{"formula": "Mg₁₄MnGa", "sg": "P6̄m2, no. 187", "case": "Va_{Mg}× defect (next to 10 Mg and 2 Mn), 48-site supercell", "xc": "rMS-RPBEl", "electronic density of states near the Fermi level (within about 0.4 eV) [states/eV per atom]": 0.416, "spin polarization near the Fermi level [%]": -19.67, "largest local spin magnetic moment μ_spin [μB]": 4.097}
{"formula": "W5Mo3", "sg": "Pmm2", "case": "neutral W-on-Mo antisite (next to 4 Mo and 4 W), 32-atom cell", "xc": "PBEsol", "electronic density of states near the Fermi level (within about 0.4 eV) [states/eV per atom]": 0.534}
{"formula": "V₃GaN", "sg": "Cmcm, no. 63", "case": "Va_{N}× defect, 30-site supercell", "xc": "PBEsol", "electronic density of states near the Fermi level (within about 0.4 eV) [states/eV per atom]": 0.785}
{"formula": "Ni6BSi2", "sg": "P31m", "case": "neutral B-on-Si antisite, 27-atom cell", "xc": "HSE06", "electronic density of states near the Fermi level (within about 0.4 eV) [states/eV per atom]": 0.316}
{"formula": "Ba₂Ru₃O₁₀", "sg": "P1̄, no. 2", "case": "Va_{O}× defect (site 2 of 4), 30-site supercell", "xc": "r2SCAN+D3(BJ)", "electronic density of states near the Fermi level (within about 0.4 eV) [states/eV per atom]": 0.517}
{"formula": "Zr₂BTe", "sg": "P6₃/mmc, no. 194", "xc": "rev-vdW-DF2", "electronic density of states near the Fermi level (within about 0.4 eV) [states/eV per atom]": 0.454}
{"formula": "U₂SbN₂", "sg": "I4/mmm, no. 139", "xc": "SOGGA", "electronic density of states near the Fermi level (within about 0.4 eV) [states/eV per atom]": 1.538, "spin polarization near the Fermi level [%]": 81.08, "largest local spin magnetic moment μ_spin [μB]": 1.477}
{"formula": "TaNb₅W₄Mo₂", "sg": "I4mm, no. 107", "xc": "r²SCAN", "electronic density of states near the Fermi level (within about 0.4 eV) [states/eV per atom]": 0.717, "mixing enthalpy with respect to P4/mmm Ta₃W₂Mo and P4/mmm Nb₃W₂Mo [meV per atom]": -0.516}
{"formula": "L12 trinickel silicide", "case": "Pb_{Si} defect, 1 of 8 replaced", "xc": "PBEsol", "electronic density of states near the Fermi level (within about 0.4 eV) [states/eV per atom]": 0.663}
{"formula": "Ba₂Pt₃PdZn₄", "sg": "P4̄m2, no. 115", "case": "Va_{Zn}× defect (site 2 of 3), 30-site supercell", "xc": "PBEsol", "electronic density of states near the Fermi level (within about 0.4 eV) [states/eV per atom]": 0.313}
{"formula": "La₂Ni₃AuAs₄", "sg": "P4̄m2, no. 115", "xc": "MS1", "electronic density of states near the Fermi level (within about 0.4 eV) [states/eV per atom]": 0.430}
{"formula": "Ca₂Zn₃Ga₄Al", "sg": "P4̄m2, no. 115", "case": "Va_{Ca}× defect, 40-site supercell", "xc": "LDA", "electronic density of states near the Fermi level (within about 0.4 eV) [states/eV per atom]": 0.312}
{"formula": "SnGe₃", "sg": "R3m, no. 160", "case": "P_{Ge} defect (next to 4 Ge), doped with 8.33% phosphorus", "xc": "r²SCAN", "electronic density of states near the Fermi level (within about 0.4 eV) [states/eV per atom]": 0.158}
{"formula": "Co₂GaGe", "sg": "Fm3̄m, no. 225", "xc": "LDA", "electronic density of states near the Fermi level (within about 0.4 eV) [states/eV per atom]": 0.645, "spin polarization near the Fermi level [%]": -0.93, "largest local spin magnetic moment μ_spin [μB]": 0.524}
{"formula": "Cu₂MnGaSe₄", "sg": "I4̄2m, no. 121", "case": "Si_{Ga} defect, 1 of 4 replaced", "xc": "PBEsol", "electronic density of states near the Fermi level (within about 0.4 eV) [states/eV per atom]": 0.319, "spin polarization near the Fermi level [%]": 68.29, "M_tot per cell [μB]": 17, "largest local spin magnetic moment μ_spin [μB]": 3.949}
{"formula": "Ca₂Pt₃InGa₄", "sg": "P4̄m2, no. 115", "case": "Pt_{Ga}× defect (site 1 of 3), 30-site supercell", "xc": "PBEsol", "electronic density of states near the Fermi level (within about 0.4 eV) [states/eV per atom]": 0.449}
{"formula": "GdPt₂Si₂", "sg": "P4/nmm, no. 129", "xc": "HISS", "electronic density of states near the Fermi level (within about 0.4 eV) [states/eV per atom]": 0.348, "spin polarization near the Fermi level [%]": -2.66, "largest local spin magnetic moment μ_spin [μB]": 7.127}
{"formula": "PtPdNi₃", "sg": "C2/m, no. 12", "case": "Au_{Pd} defect, 1 of 6 replaced", "xc": "PBEsol", "electronic density of states near the Fermi level (within about 0.4 eV) [states/eV per atom]": 1.463, "spin polarization near the Fermi level [%]": -53.56, "M_tot per cell [μB]": 15.97, "largest local spin magnetic moment μ_spin [μB]": 0.791}
{"formula": "Cr₂WMoN₄", "sg": "P3m1, no. 156", "xc": "HSE06", "electronic density of states near the Fermi level (within about 0.4 eV) [states/eV per atom]": 0.379}
{"formula": "Ge3Si3C4", "sg": "C2", "case": "Sn substituting for Si (site 3 of 3), 1 in 15", "xc": "GFN1-xTB (tight binding)", "electronic density of states near the Fermi level (within about 0.4 eV) [states/eV per atom]": 0.127}
{"formula": "Pt₂CuZn", "sg": "R3̄m, no. 166", "case": "Va_{Pt}× defect, 36-site supercell", "xc": "r²SCAN", "electronic density of states near the Fermi level (within about 0.4 eV) [states/eV per atom]": 0.447}
{"formula": "Ta₃NbW₂Ru₂", "sg": "Pmm2, no. 25", "case": "Nb_{W}× defect, 32-site supercell", "xc": "r2SCAN+SOC", "electronic density of states near the Fermi level (within about 0.4 eV) [states/eV per atom]": 0.493}
{"formula": "CuMnFe₄O₈", "sg": "F4̄3m, no. 216", "xc": "r²SCAN", "electronic density of states near the Fermi level (within about 0.4 eV) [states/eV per atom]": 0.451, "spin polarization near the Fermi level [%]": 62.29, "largest local spin magnetic moment μ_spin [μB]": 4.064}
{"formula": "Y8GeAs3Te3", "sg": "R-3m", "case": "neutral C interstitial, 30-atom cell", "xc": "HISS", "electronic density of states near the Fermi level (within about 0.4 eV) [states/eV per atom]": 0.249}